InGaZnO₄ with an amorphous structure, O atom (bonded to 2 In and 2 Zn; 3.47 Å from the defect) at an O vacancy with one H 2.7 Å away (charge -1; as H on metal; the missing O was bonded to 1 In and 3 Zn; the metals nearest to the vacant site are In at 1.4 Å, Zn at 2.2 Å, Zn at 2.4 Å, Zn at 3.0 Å and In at 3.2 Å) | r2SCAN (remark: not checked against measurements; a learned potential made the glass; metals trap two of the electrons, and in HSE06 such forms are almost never as stable as charge +1; includes a lasting rearrangement of the glass; without the cell's charged background, about 0.2 eV higher per unit of positive charge; with the core hole its sign may differ) | initial-state ΔBE(O 1s) vs. the O mean in the defect-free film -0.19 eV | initial-state O 1s core-level shift (CLS) from the same atom's binding energy in the pristine structure -0.41 eV
amorphous 5:1:3 indium-gallium-zinc oxide, O atom (bonded to 3 In and 1 Zn; 2.79 Å from the defect) at interstitial H (charge +1; as a hydroxyl; nearest metals Zn at 2.3 Å, Zn at 2.4 Å, Zn at 2.6 Å, In at 2.8 Å and Zn at 3.0 Å) | r2SCAN (remark: not checked against measurements; a learned potential made the glass; without the cell's charged background, about 0.2 eV higher per unit of positive charge; with the core hole its sign may differ) | initial-state ΔBE(O 1s) vs. the O mean in the defect-free film 0.21 eV | initial-state O 1s core-level shift (CLS) from the same atom's binding energy in the pristine structure 0.19 eV